Calculations on Li2TlAlSe4 (space group I-4) (under biaxial strain of -1% in the (001) plane) with DFT-PBEsol yield an energy relative to the unstrained cell of 0.514 meV/atom and a mean in-plane stress, positive in tension of -0.339 GPa.